DFT results

r²SCAN+rVV10 gives the reaction AsH2C(CH3)3(g) → AsHC(CH3)3* + H* (dissociative adsorption; AsHC(CH3)3 goes to the In atom and H to the P atom) at two top atoms that surface each other across a trough (bare In and bare P) on InP(110) (clean surface) (calculated in a cell of 1.47 square nanometers) a TS bond length of the new As-In bond of 2.68 angstrom, a TS bond length of the new H-P bond of 1.64 angstrom, a TS bond length of the scissile As-H bond of 1.92 angstrom and a lower bound on the imaginary frequency of the transition state of 455 cm-1.